Relaxed structures from a DFT study of the ligand transfer F* + TiCl4 → Cl* + TiFCl3, which hands Cl to a top Zr atom (originally bonded to 6 F) on β-ZrF4(-111)

They can include metastable forms and reference structures, such as a clean host or a free molecule. Learned potentials proposed many of the starting structures, and made any amorphous part.

A slab (Cl4F108TiZr27), relaxed in r2SCAN+rVV10 with the first 40 atoms held:
140
Lattice="12.5928 0 0 -5.6259 14.2797 0 0 0 27.5" pbc="T T F"
F 6.562 5.092 6
F 6.148 13.282 6.017
F -0.37 8.184 6.238
F 1.135 10.67 6.421
F 6.27 8.835 6.526
F -0.159 4.394 6.559
F 0.443 13.901 6.705
F 3.51 0.959 6.776
F 0.489 1.557 6.794
F 4.364 11.042 6.801
F -3.847 11.376 6.829
F 8.179 2.036 6.931
F 2.119 6.652 6.933
F -2.265 6.295 7.135
F 5.268 2.695 7.272
Zr 12.093 0.12 7.498
Zr 0.02 9.569 7.461
F -1.667 10.677 7.642
F 10.385 1.208 7.726
Zr 5.885 4.556 7.659
F 4.163 5.598 7.713
Zr 5.387 9.849 7.846
Zr 4.942 0.502 7.925
Zr -1.109 5.087 8.024
F 9.955 3.728 8.215
F 3.912 8.376 8.154
F -2.123 13.208 8.306
F -4.617 13.315 8.34
F 6.993 10.913 8.529
F 7.528 3.866 8.616
F 1.436 8.527 8.563
Zr -3.421 11.593 8.655
F 5.202 13.104 8.728
Zr 8.681 2.07 8.759
F 0.542 6.084 8.799
Zr 2.582 6.747 8.757
F -1.248 8.412 8.835
F 6.688 1.378 8.873
F 6.454 6.139 8.859
F 0.396 10.797 9.154
F 6.278 8.594 9.334
F -0.288 3.625 9.381
F -3.406 9.603 9.396
F 8.81 0.094 9.458
F -0.172 0.959 9.472
F 4.394 10.833 9.531
F 0.052 13.412 9.463
F 4.042 1.565 9.57
F 5.015 3.99 9.57
F 2.644 4.791 9.675
F -1.964 6.07 9.757
F 4.332 6.816 10.072
F 8.293 7.265 10.133
F 10.352 2.154 10.187
F -1.765 11.545 10.174
F 2.145 12.142 10.184
F 1.726 2.503 10.373
Zr -2.418 7.99 10.415
Zr 4.073 12.691 10.378
F -4.275 12.04 10.607
Zr 6.248 7.139 10.719
F 7.935 2.64 10.806
Zr 3.616 3.172 10.765
F 1.872 7.266 10.811
Zr 0.131 11.918 10.835
Zr -0.319 2.312 10.964
F -0.486 7.868 11.147
F 5.956 12.776 11.104
F 6.811 5.167 11.224
F 0.783 9.942 11.437
F 5.636 8.984 11.598
F 5.588 2.815 11.653
F -0.846 4.259 11.732
F -2.526 9.366 11.825
F -0.479 13.796 11.846
F 0.307 0.484 11.859
F 3.722 14.074 11.891
F 4.02 11.331 11.988
F 9.236 4.297 12.135
F 3.511 4.624 12.143
F -2.546 6.706 12.134
F 3.454 1.715 12.193
F 3.112 8.956 12.2
F -3.095 13.619 12.299
F 5.054 6.66 12.417
F 7.464 7.407 12.406
F 10.882 1.936 12.538
Zr 7.285 3.626 12.488
Zr 1.069 8.189 12.492
F -1.006 11.435 12.533
F 1.442 12.125 12.496
Zr 7.557 12.771 12.504
F 0.91 2.778 12.652
F 6.296 11.147 13.107
F -3.76 11.185 13.079
F -0.126 6.524 13.204
Zr -1.762 5.156 13.334
Zr 4.735 9.734 13.266
F 8.162 2.006 13.406
F 2.33 6.72 13.388
Zr 4.105 0.046 13.518
F 5.594 13.572 13.547
F -0.729 8.904 13.555
F 5.548 4.238 13.657
F 7.791 5.192 13.834
Zr 9.895 0.704 13.865
F 1.574 9.668 13.947
Zr 4.067 5.743 14.04
Zr -2.111 10.403 14.006
F 9.118 8.761 14.103
F 5.117 1.516 14.208
F 6.466 8.905 14.227
F 4.111 8.169 14.342
F -4.703 13.284 14.298
F 2.896 13.477 14.273
F 10.104 3.717 14.402
F 2.744 4.024 14.405
F -0.092 4.352 14.443
F 0.262 13.386 14.363
F 2.502 1.153 14.513
Zr 7.79 7.243 14.505
F 3.624 10.952 14.477
F -2.131 12.651 14.475
F 9.8 6.382 14.641
Zr 1.582 11.773 14.559
F -0.471 1.552 14.706
Zr 1.152 2.698 14.749
F 5.906 6.441 14.844
F -0.252 10.974 14.967
F 9.67 1.119 15.676
F 3.587 5.938 15.843
F -2.621 10.401 15.816
F 7.902 7.479 16.359
F 1.909 11.96 16.398
F 1.255 2.925 16.612
Cl 5.674 12.295 16.553
Cl -3.695 13.678 17.316
Ti 6.863 13.394 18.024
Cl 11.585 1.054 18.348
Cl 6.894 12.289 19.888

A slab (Cl4F108TiZr27), relaxed in r2SCAN+rVV10 with the first 40 atoms held:
140
Lattice="12.5928 0 0 -5.6259 14.2797 0 0 0 27.5" pbc="T T F"
F 6.562 5.092 6
F 6.148 13.282 6.017
F -0.37 8.184 6.238
F 1.135 10.67 6.421
F 6.27 8.835 6.526
F -0.159 4.394 6.559
F 0.443 13.901 6.705
F 3.51 0.959 6.776
F 0.489 1.557 6.794
F 4.364 11.042 6.801
F -3.847 11.376 6.829
F 8.179 2.036 6.931
F 2.119 6.652 6.933
F -2.265 6.295 7.135
F 5.268 2.695 7.272
Zr 12.093 0.12 7.498
Zr 0.02 9.569 7.461
F -1.667 10.677 7.642
F 10.385 1.208 7.726
Zr 5.885 4.556 7.659
F 4.163 5.598 7.713
Zr 5.387 9.849 7.846
Zr 4.942 0.502 7.925
Zr -1.109 5.087 8.024
F 9.955 3.728 8.215
F 3.912 8.376 8.154
F -2.123 13.208 8.306
F -4.617 13.315 8.34
F 6.993 10.913 8.529
F 7.528 3.866 8.616
F 1.436 8.527 8.563
Zr -3.421 11.593 8.655
F 5.202 13.104 8.728
Zr 8.681 2.07 8.759
F 0.542 6.084 8.799
Zr 2.582 6.747 8.757
F -1.248 8.412 8.835
F 6.688 1.378 8.873
F 6.454 6.139 8.859
F 0.396 10.797 9.154
F 6.28 8.592 9.329
F -0.282 3.618 9.372
F -3.405 9.606 9.399
F 8.811 0.096 9.463
F -0.17 0.948 9.477
F 4.398 10.835 9.534
F 0.051 13.415 9.465
F 4.041 1.56 9.572
F 5.014 3.984 9.569
F 2.644 4.789 9.677
F -1.959 6.073 9.757
F 4.332 6.814 10.073
F 8.296 7.266 10.124
F 10.355 2.155 10.178
F -1.764 11.546 10.172
F 2.146 12.144 10.182
F 1.728 2.495 10.373
Zr -2.416 7.993 10.416
Zr 4.073 12.694 10.382
F -4.275 12.04 10.615
Zr 6.249 7.141 10.718
F 7.938 2.642 10.799
Zr 3.617 3.167 10.767
F 1.871 7.262 10.808
Zr 0.132 11.921 10.835
Zr -0.318 2.309 10.959
F -0.481 7.884 11.145
F 5.954 12.779 11.117
F 6.795 5.163 11.22
F 0.796 9.951 11.438
F 5.641 8.984 11.592
F 5.589 2.807 11.652
F -0.846 4.26 11.718
F -2.528 9.365 11.832
F -0.489 13.797 11.849
F 0.295 0.48 11.875
F 3.737 14.076 11.898
F 4.011 11.33 11.989
F 9.231 4.312 12.123
F 3.511 4.623 12.143
F -2.538 6.713 12.13
F 3.452 1.715 12.2
F 3.124 8.944 12.187
F -3.099 13.617 12.314
F 5.053 6.668 12.424
F 7.479 7.384 12.393
F 10.876 1.944 12.522
Zr 7.286 3.626 12.482
Zr 1.079 8.193 12.488
F -1.008 11.434 12.53
F 1.443 12.142 12.493
Zr 7.557 12.765 12.512
F 0.905 2.778 12.648
F 6.3 11.139 13.092
F -3.757 11.184 13.102
F -0.117 6.523 13.191
Zr -1.756 5.158 13.321
Zr 4.731 9.733 13.263
F 8.156 2.006 13.39
F 2.338 6.724 13.388
Zr 4.105 0.041 13.53
F -0.713 8.904 13.555
F 5.574 13.556 13.605
F 5.545 4.231 13.654
F 7.787 5.181 13.838
Zr 9.907 0.727 13.872
F 1.601 9.681 13.934
Zr 4.068 5.734 14.038
Zr -2.098 10.397 14.011
F 9.116 8.764 14.116
F 5.099 1.518 14.228
F 6.466 8.868 14.171
F -4.713 13.284 14.308
F 2.9 13.5 14.289
F 10.105 3.715 14.381
F 2.735 4.013 14.403
F -0.093 4.354 14.431
F 4.102 8.193 14.36
F 0.267 13.395 14.362
F 2.489 1.147 14.525
Zr 7.791 7.232 14.497
F 3.651 10.976 14.486
F -2.13 12.645 14.492
F 9.802 6.378 14.63
Zr 1.605 11.787 14.556
F -0.502 1.558 14.688
Zr 1.14 2.692 14.745
F 5.9 6.434 14.844
F -0.226 10.982 14.945
F 9.623 1.209 15.657
F 3.579 5.932 15.838
F -2.538 10.357 15.838
F 7.898 7.463 16.352
Cl 6.898 10.856 16.386
F 1.909 11.964 16.4
F 1.213 2.949 16.604
Cl -4.218 13.968 17.414
Cl 4.879 13.379 17.741
Ti 6.846 12.478 17.839
Cl 7.166 11.67 19.824

A slab (Cl4F108TiZr27), relaxed in r2SCAN+rVV10 with the first 40 atoms held:
140
Lattice="12.5928 0 0 -5.6259 14.2797 0 0 0 27.5" pbc="T T F"
F 6.562 5.092 6
F 6.148 13.282 6.017
F -0.37 8.184 6.238
F 1.135 10.67 6.421
F 6.27 8.835 6.526
F -0.159 4.394 6.559
F 0.443 13.901 6.705
F 3.51 0.959 6.776
F 0.489 1.557 6.794
F 4.364 11.042 6.801
F -3.847 11.376 6.829
F 8.179 2.036 6.931
F 2.119 6.652 6.933
F -2.265 6.295 7.135
F 5.268 2.695 7.272
Zr 12.093 0.12 7.498
Zr 0.02 9.569 7.461
F -1.667 10.677 7.642
F 10.385 1.208 7.726
Zr 5.885 4.556 7.659
F 4.163 5.598 7.713
Zr 5.387 9.849 7.846
Zr 4.942 0.502 7.925
Zr -1.109 5.087 8.024
F 9.955 3.728 8.215
F 3.912 8.376 8.154
F -2.123 13.208 8.306
F -4.617 13.315 8.34
F 6.993 10.913 8.529
F 7.528 3.866 8.616
F 1.436 8.527 8.563
Zr -3.421 11.593 8.655
F 5.202 13.104 8.728
Zr 8.681 2.07 8.759
F 0.542 6.084 8.799
Zr 2.582 6.747 8.757
F -1.248 8.412 8.835
F 6.688 1.378 8.873
F 6.454 6.139 8.859
F 0.396 10.797 9.154
F 6.275 8.586 9.327
F -0.284 3.614 9.369
F -3.41 9.605 9.4
F 8.82 0.1 9.475
F -0.18 0.937 9.482
F 4.399 10.833 9.534
F 0.03 13.442 9.515
F 4.03 1.579 9.551
F 4.999 4.001 9.556
F 2.631 4.791 9.669
F -1.962 6.073 9.759
F 4.332 6.816 10.074
F 8.29 7.263 10.13
F 10.35 2.162 10.175
F -1.763 11.54 10.171
F 2.148 12.155 10.184
F 1.716 2.495 10.38
Zr -2.422 7.993 10.408
Zr 4.082 12.689 10.387
F -4.264 12.066 10.619
Zr 6.249 7.134 10.718
F 7.93 2.624 10.817
Zr 3.609 3.175 10.763
F 1.866 7.242 10.804
Zr 0.136 11.913 10.844
Zr -0.322 2.303 10.958
F -0.489 7.909 11.131
F 5.961 12.782 11.131
F 6.796 5.161 11.236
F 0.871 9.933 11.41
F 5.578 2.844 11.612
F 5.685 8.992 11.596
F -0.882 4.245 11.709
F -2.547 9.343 11.841
F 0.321 0.491 11.883
F -0.532 13.713 11.948
F 3.732 14.058 11.913
F 4.018 11.313 11.987
F 9.201 4.313 12.125
F 3.502 4.642 12.134
F -2.557 6.714 12.125
F 3.466 1.72 12.181
F 3.157 8.912 12.178
F 5.051 6.681 12.421
F 7.468 7.374 12.413
F -3.09 13.64 12.365
F 10.874 1.917 12.512
Zr 7.26 3.603 12.495
Zr 1.078 8.185 12.471
F -0.95 11.297 12.498
F 1.456 12.134 12.503
Zr -5.017 12.773 12.532
F 0.886 2.825 12.653
F -0.13 6.49 13.127
F 6.293 11.148 13.121
F -3.767 11.156 13.071
Zr -1.784 5.159 13.301
Zr 4.745 9.716 13.256
F 8.183 2.008 13.416
F 2.312 6.726 13.401
Zr 4.094 0.084 13.618
F -0.7 8.86 13.556
F 5.613 13.58 13.594
F 5.515 4.243 13.655
Zr 9.903 0.711 13.874
F 5.342 1.519 13.941
F 7.772 5.157 13.861
F 1.622 9.657 13.917
Zr 4.058 5.762 14.035
Zr -2.099 10.367 13.988
F 9.11 8.739 14.113
F 6.467 8.887 14.226
F -4.682 13.241 14.345
F 2.92 13.473 14.298
F 2.431 1.242 14.4
F 10.119 3.69 14.362
F 2.708 4.055 14.389
F 4.108 8.158 14.352
F -2.082 12.525 14.387
F -0.115 4.407 14.466
Zr 7.785 7.22 14.507
F 3.672 10.946 14.487
Zr 1.613 11.747 14.55
F 0.298 13.353 14.454
F 9.793 6.362 14.635
F -0.495 1.597 14.675
Zr 1.104 2.764 14.74
F 5.899 6.434 14.852
F -0.205 10.922 14.956
F 9.702 1.109 15.697
F 3.592 5.919 15.85
F -2.551 10.333 15.82
F 4.109 0.269 15.924
F 7.903 7.443 16.366
F 1.959 11.885 16.398
Cl 1.306 2.897 17.068
Cl 6.994 0.695 17.324
Ti 4.955 0.022 17.509
Cl -0.784 12.222 18.043
Cl 3.958 1.205 19.014
